DFT results

| Crystal | Symmetry | System | Theory | Remark | Result |
|---|---|---|---|---|---|
| BaYAs | I4/mmm | - | M11-L | - | density of states within about 0.4 eV of the Fermi level 1.205 states/eV per atom |
| HfSrP2O8 | C2/m, no. 12 | neutral O interstitial (O_i), 36-atom cell, from the pure elements | hybrid DFT (HSE06) | - | defect formation energy 1.88 eV |
| (110) ordered Mg0.8Zn0.2Rh surface | P4/mmm, no. 123 | 8.7 Å film | DFT (r2SCAN) | - | mean distance to the nearest neighbour 2.616 Å; distance between the film's outermost nuclei 6.736 Å; shortest distance between two atoms 2.526 Å |
| (100) RhLaSiN surface | P4/nmm, no. 129 | 7.9 Å film | DFT-PBEsol | - | density of states within about 0.2 eV of the Fermi level 0.377 states/eV per atom |
| Nb4BC | Fdd2, no. 43 | - | DFT-PBEsol | - | volume 14.1 Å³/atom |
| TlFeO3 | R-3, no. 148 | - | SCAN | not the ground state | calculated band gap 0.00 eV |
| SrTeF6 | C2/m, no. 12 | - | DFT (r2SCAN) | doubtful | mean electron mass 1.19 m_e |
| Sr2CrNbO6 | C2/m | S substituting for O (5-fold site), 1 in 18 | r²SCAN+rVV10 | not the ground state; doubtful: it includes the strain energy of another functional's geometry | substitution energy 4.28 eV |
| Ga6Cu4La | P-6m2, no. 187 | substitutional Si on the Ga site (Si_Ga) (12-fold site), 1 in 18 | DFT (r2SCAN) | - | lattice constant a 7.038 Å; lattice constant c 4.064 Å; mean distance from the doped site to its 12 nearest neighbours 2.823 Å; change in volume per atom -0.316 % |
| ScRu6P4 | P-6m2 | - | HSE12s | - | density of states within about 0.4 eV of the Fermi level 0.307 states/eV per atom |
| (001) CuCd2P2O8 surface | P-1, no. 2 | 19.5 Å film | DFT (r2SCAN) | - | surface energy 0.45 J/m2 |
| Rh3Li2NaS6 | R-3, no. 148 | - | SOGGA | - | mean electron mass 0.38 m_e |
| VTi4N4 | I4/m, no. 87 | substitutional Mo on the vanadium site (Mo_V), 1 in 4 | hybrid DFT (HSE06) | doubtful: it includes the strain energy of another functional's geometry | substitution energy 0.87 eV |
| PdAsO4 | I41md | (110) surface, 9.2 Å film | HSEsol | doubtful | calculated smallest direct gap 0.323 eV |
| (110) ordered HgS0.5Se0.5 surface | I-42d, no. 122 | 12.7 Å film | DFT (r2SCAN) | - | ionization energy 5.61 eV |
| ScTe | P6_3/mmc, no. 194 | - | DFT (LDA) | - | density of states within about 0.4 eV of the Fermi level 0.684 states/eV per atom |
| CuPt3Sc2Si4 | P-4m2, no. 115 | substitutional Co on the Pt site (Co_Pt) (12-fold site), 1 in 12 | DFT-PBEsol | - | density of states within about 0.4 eV of the Fermi level 0.479 states/eV per atom |
| RhPCl2 | P3m1 | sheet, 2 layers | r²SCAN+D3(BJ) | doubtful | ionization energy 7.40 eV |
| MoLuRa2O6 | Fm-3m, no. 225 | neutral Lu-site vacancy (V_Lu), 40-atom cell | DFT (r2SCAN) | - | mean outward shift of the defect site's first shell of neighbours 0.130 Å; largest shift of a host atom 0.142 Å |
| AlAu6Y | C2/m, no. 12 | neutral Al-site vacancy (V_Al), 32-atom cell, from the pure elements | DFT-PBEsol | - | defect formation energy 1.68 eV |
| (10-11) Ga2LaSi2 surface | P-3m1, no. 164 | 13.0 Å film | DFT (r2SCAN) | - | density of states within about 0.2 eV of the Fermi level 0.309 states/eV per atom |
| BaSbAsP | C2, no. 5 | - | DFT-PBEsol | - | density of states within about 0.4 eV of the Fermi level 0.166 states/eV per atom; energy of mixing from BaSbAs2 and BaSbP2 in the C2/m structure 9.822 meV/atom |
| (11-20) Cu2AgCo surface | R3m, no. 160 | 6.5 Å film | DFT (r2SCAN) | - | density of states within about 0.2 eV of the Fermi level 0.404 states/eV per atom; spin polarisation near the Fermi level -28.81 %; largest spin moment on one atom 2.077 μB |
| HgI2 | - | substitutional Cd on the Hg site (Cd_Hg) in a sheet, 1 in 8 | DFT (LDA) | - | ionization energy 6.58 eV |
| SnGe2As4 | P-42m, no. 111 | substitutional Ga on the Ge site (Ga_Ge), 1 in 8 | MACE-MPA-0 (machine-learned potential) | - | substitution energy -0.56 eV |
| Pd7Nb | I4/mmm, no. 139 | - | DFT-PBEsol | - | calculated band gap 0.00 eV |
| Ni2CuAl | I-4m2 | (100) surface, 7.1 Å film | DFT-PBEsol | - | surface energy 2.24 J/m2 |
| Ti2W2N3 | I4/mmm | - | hybrid DFT (HSE06) | - | density of states within about 0.4 eV of the Fermi level 0.276 states/eV per atom |
| Cu3AsS4 | Pmn2_1, no. 31 | substitutional I on the S site (I_S) (site 2 of 3), 1 in 16 | hybrid DFT (HSE06) | doubtful: it includes the strain energy of another functional's geometry | substitution energy 1.87 eV |
| AgNa4I5 | R-3m, no. 166 | neutral I-site vacancy (V_I) (site 2 of 3), 30-atom cell, from the pure elements | WC | doubtful: it includes the strain energy of another functional's geometry | defect formation energy 4.00 eV |
| Ir7Sc4Ge6 | Im-3m, no. 229 | substitutional Ga on the Ge site (Ga_Ge), 1 in 12 | hybrid DFT (HSE06) | - | density of states within about 0.4 eV of the Fermi level 0.315 states/eV per atom |
| Ga2Rh2Ge | P-3m1, no. 164 | - | MACE-MPA-0 (machine-learned potential) | - | volume 16.1 Å³/atom |